First-principles data

LDA on PBEsol geometries gives a random distribution of silicon vacancies in nickel silicide (NiSi) (No. 62) (concentration 6% on the silicon sublattice, 3.1 per 100 sites overall) (remark: a cell changed shape, which a film might not allow) a g(E$_F$), electronic density of states per atom at the Fermi level of 0.27 states/(eV atom).
PBEsol on rescaled r2SCAN geometries predicts that a free-standing 0.58 nm diameter [100] nanowire of TiSi2 (Fddd) (with a the shortest axis and c the longest, 9 atoms per repeat, as Ti3Si6) (remark: partly reconstructed from the ideal cut) has a smeared DOS at E$_F$ (Fermi level inside the gap) of 0.268 states/(eV atom).
LDA on PBEsol geometries predicts that aluminum atoms randomly occupying molybdenum lattice sites in Mo (No. 229) (6.0 for every 100 atomic sites of the perfect crystal) has a g(E$_F$), electronic density of states per atom at the Fermi level of 0.55 states/(eV atom).
PBEsol predicts that phosphorus atoms randomly occupying silicon lattice sites in cobalt silicide (CoSi$_2$) (No. 225) (concentration 9% on the silicon sublattice, 5.8 per 100 sites overall) has a g(E$_F$), electronic density of states per atom at the Fermi level of 0.29 states/(eV atom).
r2SCAN predicts that a freestanding 0.49-nm-diameter nanowire oriented along the [110] direction of CuAl$_2$ intermetallic (No. 140) (Al$_7$Cu$_4$ per period, 11 atoms in total) (remark: partly reconstructed from the ideal cut) has a g(E$_F$), electronic density of states per atom at the Fermi level of 0.194 states/(eV atom).
LDA on PBEsol geometries predicts that randomly placed interstitial O atoms in WSi2 (I4/mmm) (12.2 per 100 lattice sites) has a g(E$_F$), electronic density of states per atom at the Fermi level of 0.17 states/(eV atom).
LDA on PBEsol geometries gives randomly placed Cu atoms on Al sites in CuAl (C2/m) (12.0 per 100 lattice sites, or 24% of the Al sites) (remark: a cell changed shape, which a film might not allow) a g(E$_F$), electronic density of states per atom at the Fermi level of 0.26 states/(eV atom).
r2SCAN on PBEsol geometries gives scandium atoms randomly occupying aluminum lattice sites in Al$_3$Sc intermetallic (No. 221) (concentration 8% on the aluminum sublattice, 5.8 per 100 sites overall) a g(E$_F$), electronic density of states per atom at the Fermi level of 0.43 states/(eV atom).